First-principles data

formula	space group	case	method	remark	result
initially bare Si0.5Ge0.5(100), with buckled dimers (p(2×2)), after adsorbing 1.6 Cl per nm²	-	1.23 nm² cell	r2SCAN+rVV10	one random arrangement of the alloy; this method missed its lab check on level shifts	highest occupied level of the slab's upper half (relative to vacuum) -5.54 eV; lowest unoccupied level of the slab's upper half (relative to vacuum) -4.93 eV
pseudomorphic Al0.25Ga0.75N/GaN(0001)	-	N atom (bonded to 3 Ga at 1.87 to 1.98 Å and 1 Al at 1.94 Å; 3.3 Å from the defect's centre; 4.2 Å into the Al0.25Ga0.75N from the interface at the N face (000-1) of GaN) at an N vacancy (charge +3; 4.1 Å into the Al0.25Ga0.75N from the interface at the N face (000-1) of GaN) in a stack	HSE06 ΔSCF	atoms' shifts narrowly missed their lab check; one small model of the interface; the alloy is an ordered stand-in	core-level N 1s binding-energy shift (relative to the same atom without the defect) 1.36 eV
CH4 on α-quartz SiO2(0001) with 9.7 F per nm²	-	undissociated, 0.70 molecules/nm²	HSE06-D3//r2SCAN+rVV10	not checked against measurements	adsorption energy (negative if bound) -0.13 eV
splitting of surface-bound CH3CH2I into surface-bound C2H5 and I on the rhodium (111) surface already carrying 1.9 cyclopentadienyl ligands per square nanometer	-	in-plane cell area 1.57 nm²	optB88-vdW//rev-vdW-DF2	the same calculation in rev-vdW-DF2 missed its lab check on clean surfaces' barriers; the clean surface's cell may differ in width	energy of the transition state less that on the clean surface, both relative to the gas 0.14 eV
wurtzite GaN	-	complex of cadmium incorporated on the gallium sublattice and boron incorporated on the gallium sublattice, 0 charge state, S = 1/2, symmetry close to C1	hybrid DFT (HSE06)	-	net spin on all the B atoms -0.01 electrons; net spin on all the Cd atoms 0.04 electrons; net spin on all the Ga atoms -0.01 electrons; net spin on all the N atoms 0.98 electrons
RuO2	#136	fluorine trapped by the oxygen vacancy, F coordinated by 3 Ru and 1 O, vacancy formation energy included, F referenced to F2 gas and removed O to elemental O	RPBE on rescaled r2SCAN geometries	not checked against measurements; run without spin, though r2SCAN would give the crystal moments	solution energy (without zero-point energy) -0.60 eV; solution energy (with zero-point energy from r2SCAN) -0.56 eV
clean monoclinic HfO2(-111) slab	-	Ge atom (in Cl3Ge; bonded to 3 Cl, and to O of the surface) of reacted GeCl4 (split into Cl3Ge (on Hf and O) and Cl (on Hf)), surface coverage 0.76 nm⁻²	PBEsol ΔSCF on r2SCAN+rVV10 geometries	its lab check passed, but had no case like this; a 3p hole stands in for the 3d one; other products may be lower; less sure, as electrons probably drifted into a level that the hole pulls down	core-level Ge 3d5/2 binding energy (from the vacuum level of the adsorbate-free surface, calibrated to one measured line) 38.06 eV
reaction of adsorbed Ir(acac)3 with adsorbed H to Ir(acac)2* + Hacac* on Ir(100)	-	Hacac: acetylacetone (enol), acac: acetylacetonate	rev-vdW-DF2	this method puts whole depositions too far uphill	reaction energy (each species adsorbed separately) -2.20 eV
clean Ru(0001) surface	-	O atom (bonded to C and Si) of intact adsorbed (3-aminopropyl)triethoxysilane, surface coverage 0.63 nm⁻²	r2SCAN ΔSCF on r2SCAN+rVV10 geometries	not checked against measurements; the hole is probably overscreened in this small cell; a charge-transfer final state, so the main line may lie higher	core-level O 1s binding-energy shift (relative to O bonded to C and Si in gaseous APTES, after adding the adsorbate-free surface's work function) 1.09 eV; final-state (screening) part of the O 1s shift (relative to O bonded to C and Si in gaseous APTES, after adding the adsorbate-free surface's work function) -1.46 eV
Zn4SeS3	P-43m	N on S's site, an ordered alloy	DFT (r2SCAN)	-	distance from the N atom to its nearest neighbour, Zn (charge 0) 1.98 Å; displacement of the N atom from the lattice site (charge 0) 0.01 Å
monoclinic ZrO2	-	complex of magnesium incorporated on the zirconium sublattice and hafnium incorporated on the zirconium sublattice, charge -1, spin 1/2, about C1 symmetry, nucleus: O with 3 Zr at 2.03 to 2.18 Å, 2.87 Å from the atom with the most spin	PBEsol on HSE06 geometries	this charge is never the stable one	isotropic ¹⁷O hyperfine coupling a -3.22 MHz; axial ¹⁷O hyperfine coupling b (A∥ = a + 2b) -8.13 MHz; quadrupole coupling eQVzz/h of ¹⁷O -1.08 MHz; net spin on the atom (in its Voronoi cell) 0.051 electrons
O vacancy plus Cl close to the interface between amorphous SiO2 and β-phase Ga2O3(-201)	-	depth 1.0 Å in β-Ga2O3 (from interface 1)	hybrid DFT (HSE06)	one site in one model	net spin moment (charge state 0) 1 μB; length of the Cl atom's shortest bond, to Ga (charge state 0) 2.257 Å; intrinsic atomic orbital (IAO) charge of the Cl atom (charge state 0) -0.05 e; largest Hirshfeld spin of one atom, on Ga (charge state 0) 0.52 μB
hydroxylated α-Al2O3(0001), with 15.3 bridging OH per nm²	-	reaction O-H* + Ni(acac)2 → O-Ni(acac)* + Hacac (first ligand exchange), 1.37 nm² cell	rev-vdW-DF2//r2SCAN+rVV10	r2SCAN+rVV10 missed its lab check on barriers; a spin crossing wasn't calculated	transition-state energy (relative to the separated reactants) 0.29 eV; reverse barrier (from the adsorbed products) 0.36 eV
amorphous-phase Ga2O3	-	Ga atom (with a share of the trapped electrons; neighbours O at 1.90, 1.91, 1.93 and 2.21 Å; nearest metal Ga at 2.48 Å; 1.76 Å from the defect) at an O vacancy with one H 2.6 Å away (charge -1; as H on metal; the missing O was bonded to 4 Ga; the metals nearest to the vacant site are Ga at 1.5 Å, Ga at 1.8 Å, Ga at 2.3 Å, Ga at 2.3 Å and Ga at 3.3 Å)	DFT (r2SCAN)	not checked against measurements; a learned potential made the glass; metals trap two of the electrons; without the cell's charged background, about 0.2 eV higher per unit of positive charge; with the core hole its sign may differ	initial-state Ga 1s binding-energy shift (relative to its element's mean in the defect-free film) -0.25 eV; initial-state Ga 1s binding-energy shift (relative to the same atom without the defect) -0.18 eV
a single Ag adatom on Au(111)	-	-	r2SCAN+rVV10	-	distance to the nearest Au atom (at its lowest site) 2.71 Å; height above the clean surface's outermost atom (at its lowest site) 2.05 Å; Bader charge (at its lowest site) 0.26 e; magnitude of its Hirshfeld spin moment (at its lowest site) 0.00 μB; energy in the hcp hollow less that in the fcc hollow 0.015 eV
HCO on Al-terminated ZrAl3(110) with the ZrAl₃-type (D0₂₃) structure	-	-	rev-vdW-DF2	this method missed its lab check	formation energy (against CH4(g), H2O(g) and H2(g)) 1.12 eV
SiH3/RhSi(011) (MnP-type, b < a < c setting, Si-terminated) with 12.6 Si/nm² preadsorbed	-	in-plane cell area 1.58 nm²	rev-vdW-DF2	the search may have missed a lower arrangement of the layer	shortest bond from adsorbate Si to surface Si 2.36 Å; longest Si-H bond length within the adsorbate 1.50 Å
zincblende GaP	#216	complex of the gallium vacancy and nitrogen incorporated on the phosphorus sublattice, charge -2, spin 1/2, about C1 symmetry, nucleus: P with 4 Ga at 2.36 to 2.41 Å, 3.96 Å from the atom with the most spin	DD-PBE0 on HSE06 geometries	-	net spin on the atom (in its Voronoi cell) 0.040 electrons
Li-Si co-doped h-BN-like GaN (4.17% Li, 8.33% Si of cation sites), constrained to be planar	-	unstressed, disorder represented by a single Ga42Si4Li2N48 quasirandom cell	DFT-PBEsol	not checked against measurements	lattice constant a 3.294 Å; lattice constant c 4.652 Å
CH2-bridged OSG (SiCOH) with CH2 at 25% of the bridging sites (modeled as Si32C16O48H32)	-	reaction Si-O + H2S → Si-SH + H-O of one molecule with one Si-O bond, attack at the Si of one SiO3C1 unit, 1.63 Å bond picked for low saddle-point energy, leaving O shared by 2 Si with a bridging angle of 138°	transition-state theory on r2SCAN+rVV10	not checked against measurements; the glass is a bond-switching model; rough, as the saddle's unstable mode wasn't resolved; no tunnelling or back reaction	log10 of the prefactor in s⁻¹ (including the zero-point term, 900 °C) 10.8
ordered Sc0.125Al0.875N	#8	interstitial chlorine, ordered phase of the alloy	DD-RSH-CAM	-	distance from the Cl atom to its nearest neighbour, N (charge +1) 1.65 Å
aqueous-phase scission of the silicon–oxygen bond in Si(OH)3-OSi(OH)2F (a molecular model for SiO2) by H3PO4	-	with 3 extra explicit water molecules and 1 M etchant, via an associative route	r2SCAN-D4/SMD//B3LYP-D4	this method missed its lab check; the change with temperature is unreliable	log10 of the Eyring rate per bond in s⁻¹ (80 °C, 1 mol/L of etchant) 2.1; log10 of the Eyring rate per bond in s⁻¹ (160 °C, 1 mol/L of etchant) 1.8
bare, unpassivated (101) surface of the anatase polymorph of TiO2	-	Cl atom (bonded to Si, and to Ti of the surface; one of 2 alike) of intact adsorbed SiH2Cl2, surface coverage 0.86 nm⁻²	r2SCAN ΔSCF on r2SCAN+rVV10 geometries	its lab check passed, but had no case like this; at best metastable, as a reacted form is lower	core-level Cl 2p3/2 binding energy (from the vacuum level of the adsorbate-free surface, calibrated to one measured line) 206.03 eV
amorphous In-Ga mixed oxide with a molar In-to-Ga ratio of 1:1	-	O atom (bonded to 3 In and 1 Ga; 3.69 Å from the defect) at interstitial H (charge -1; as a hydroxyl; nearest metals Ga at 2.3 Å, Ga at 2.6 Å, In at 2.6 Å, Ga at 2.6 Å and In at 2.7 Å)	DFT (r2SCAN)	such values missed their lab check; a learned potential made the glass; metals trap two of the electrons, and in HSE06 such forms are almost never as stable as charge +1; includes a lasting rearrangement of the glass	quadrupole coupling C_Q of ¹⁷O 2.08 MHz; field-gradient asymmetry η 0.52